Rb8In27Sb19 (space group R3), temperature: 150; r2SCAN+rVV10; c-axis phonon thermal conductivity κph at T = 150 K (Boltzmann transport equation, r²SCAN meta-GGA) 0.76 W m-1 K-1